Simulation summary

According to hybrid DFT (HSE06), Mg3SbN (Pm-3m) has a p-type Fermi surface complexity factor calculated with the HSE06 hybrid functional of 2.1, a HSE06 hole effective mass along the lightest direction of 0.34 m₀, a HSE06 hole effective mass along the heaviest direction of 0.34 m₀, a smallest HSE06 direct gap between the top two valence bands near the band edge of 0.00 eV, an assured hole Fermi surface complexity factor (HSE06) of 2.1 and an assured DOS mass md* for holes from HSE06 of 0.56 m₀.
According to hybrid DFT (HSE06), ordered In0.5Ga0.5P (Pmc2_1) has a p-type Fermi surface complexity factor calculated with the HSE06 hybrid functional of 1.1, a HSE06 hole effective mass along the lightest direction of 0.27 m₀, a HSE06 hole effective mass along the heaviest direction of 1.00 m₀, a smallest HSE06 direct gap between the top two valence bands near the band edge of 0.04 eV, an assured hole Fermi surface complexity factor (HSE06) of 1.1 and an assured DOS mass md* for holes from HSE06 of 0.54 m₀.
According to hybrid DFT (HSE06), Ag2MgSn2Cl8 (C2) has a p-type Fermi surface complexity factor calculated with the HSE06 hybrid functional of 1.9, a HSE06 hole effective mass along the lightest direction of 3.52 m₀, a HSE06 hole effective mass along the heaviest direction of 8.15 m₀, a smallest HSE06 direct gap between the top two valence bands near the band edge of 0.12 eV, an assured hole Fermi surface complexity factor (HSE06) of 1.9 and an assured DOS mass md* for holes from HSE06 of 5.90 m₀.
According to hybrid DFT (HSE06), galena (lead(II) sulfide) has a p-type Fermi surface complexity factor calculated with the HSE06 hybrid functional of 3.6, a HSE06 hole effective mass along the lightest direction of 0.10 m₀, a HSE06 hole effective mass along the heaviest direction of 0.10 m₀, a smallest HSE06 direct gap between the top two valence bands near the band edge of 2.05 eV, an assured hole Fermi surface complexity factor (HSE06) of 3.6 and an assured DOS mass md* for holes from HSE06 of 0.24 m₀.
According to hybrid DFT (HSE06), CaBePH (P3m1) has a p-type Fermi surface complexity factor calculated with the HSE06 hybrid functional of 1.0, a HSE06 hole effective mass along the lightest direction of 0.44 m₀, a HSE06 hole effective mass along the heaviest direction of 0.51 m₀, a smallest HSE06 direct gap between the top two valence bands near the band edge of 0.69 eV, an assured hole Fermi surface complexity factor (HSE06) of 1.0 and an assured DOS mass md* for holes from HSE06 of 0.45 m₀.
At the hybrid DFT (HSE06) level, BaPbS2 (C2/c) shows a p-type Fermi surface complexity factor calculated with the HSE06 hybrid functional of 2.7, a HSE06 hole effective mass along the lightest direction of 0.37 m₀, a HSE06 hole effective mass along the heaviest direction of 5.06 m₀, a smallest HSE06 direct gap between the top two valence bands near the band edge of 0.16 eV, an assured hole Fermi surface complexity factor (HSE06) of 2.7 and an assured DOS mass md* for holes from HSE06 of 1.06 m₀.
According to hybrid DFT (HSE06), Mg2Be6Te3Se5 (P1) has a p-type Fermi surface complexity factor calculated with the HSE06 hybrid functional of 1.1, a HSE06 hole effective mass along the lightest direction of 0.36 m₀, a HSE06 hole effective mass along the heaviest direction of 1.32 m₀, a smallest HSE06 direct gap between the top two valence bands near the band edge of 0.04 eV, an assured hole Fermi surface complexity factor (HSE06) of 1.1 and an assured DOS mass md* for holes from HSE06 of 0.66 m₀.
According to hybrid DFT (HSE06), aluminium selenide (Imm2) has a p-type Fermi surface complexity factor calculated with the HSE06 hybrid functional of 2.3, a HSE06 hole effective mass along the lightest direction of 0.36 m₀, a HSE06 hole effective mass along the heaviest direction of 3.60 m₀, a smallest HSE06 direct gap between the top two valence bands near the band edge of 1.34 eV, an assured hole Fermi surface complexity factor (HSE06) of 2.3 and an assured DOS mass md* for holes from HSE06 of 1.56 m₀.
According to hybrid DFT (HSE06), CaHfN2 (P4/nmm) has a p-type Fermi surface complexity factor calculated with the HSE06 hybrid functional of 1.0, a HSE06 hole effective mass along the lightest direction of 0.56 m₀, a HSE06 hole effective mass along the heaviest direction of 1.64 m₀, a smallest HSE06 direct gap between the top two valence bands near the band edge of 0.16 eV, an assured hole Fermi surface complexity factor (HSE06) of 1.0 and an assured DOS mass md* for holes from HSE06 of 0.74 m₀.
At the hybrid DFT (HSE06) level, copper aluminum telluride (I-42d) shows a p-type Fermi surface complexity factor calculated with the HSE06 hybrid functional of 1.0, a HSE06 hole effective mass along the lightest direction of 0.44 m₀, a HSE06 hole effective mass along the heaviest direction of 0.56 m₀, a smallest HSE06 direct gap between the top two valence bands near the band edge of 0.02 eV, an assured hole Fermi surface complexity factor (HSE06) of 1.0 and an assured DOS mass md* for holes from HSE06 of 0.50 m₀.
According to hybrid DFT (HSE06), ZnBeS2 (Cm) has a p-type Fermi surface complexity factor calculated with the HSE06 hybrid functional of 1.9, a HSE06 hole effective mass along the lightest direction of 0.28 m₀, a HSE06 hole effective mass along the heaviest direction of 4.38 m₀, a smallest HSE06 direct gap between the top two valence bands near the band edge of 0.09 eV, an assured hole Fermi surface complexity factor (HSE06) of 1.9 and an assured DOS mass md* for holes from HSE06 of 0.91 m₀.
According to hybrid DFT (HSE06), HgCd7Te8 (F-43m) has a p-type Fermi surface complexity factor calculated with the HSE06 hybrid functional of 1.9, a HSE06 hole effective mass along the lightest direction of 0.49 m₀, a HSE06 hole effective mass along the heaviest direction of 0.49 m₀, a smallest HSE06 direct gap between the top two valence bands near the band edge of 0.00 eV, an assured hole Fermi surface complexity factor (HSE06) of 1.9 and an assured DOS mass md* for holes from HSE06 of 0.76 m₀.
According to hybrid DFT (HSE06), Be2GeSiP4 (I-4) has a p-type Fermi surface complexity factor calculated with the HSE06 hybrid functional of 1.9, a HSE06 hole effective mass along the lightest direction of 0.43 m₀, a HSE06 hole effective mass along the heaviest direction of 0.48 m₀, a smallest HSE06 direct gap between the top two valence bands near the band edge of 0.03 eV, an assured hole Fermi surface complexity factor (HSE06) of 1.9 and an assured DOS mass md* for holes from HSE06 of 0.68 m₀.
According to hybrid DFT (HSE06), zinc silicon phosphide (Pna2_1) has a p-type Fermi surface complexity factor calculated with the HSE06 hybrid functional of 1.2, a HSE06 hole effective mass along the lightest direction of 0.29 m₀, a HSE06 hole effective mass along the heaviest direction of 1.07 m₀, a smallest HSE06 direct gap between the top two valence bands near the band edge of 0.05 eV, an assured hole Fermi surface complexity factor (HSE06) of 1.2 and an assured DOS mass md* for holes from HSE06 of 0.62 m₀.
According to hybrid DFT (HSE06), chalcopyrite cadmium silicon arsenide has a p-type Fermi surface complexity factor calculated with the HSE06 hybrid functional of 1.0, a HSE06 hole effective mass along the lightest direction of 0.17 m₀, a HSE06 hole effective mass along the heaviest direction of 0.43 m₀, a smallest HSE06 direct gap between the top two valence bands near the band edge of 0.21 eV, an assured hole Fermi surface complexity factor (HSE06) of 1.0 and an assured DOS mass md* for holes from HSE06 of 0.29 m₀.
At the hybrid DFT (HSE06) level, AgBe2AlTe4 (I-4) shows a p-type Fermi surface complexity factor calculated with the HSE06 hybrid functional of 0.8, a HSE06 hole effective mass along the lightest direction of 0.47 m₀, a HSE06 hole effective mass along the heaviest direction of 0.54 m₀, a smallest HSE06 direct gap between the top two valence bands near the band edge of 0.06 eV, an assured hole Fermi surface complexity factor (HSE06) of 0.8 and an assured DOS mass md* for holes from HSE06 of 0.44 m₀.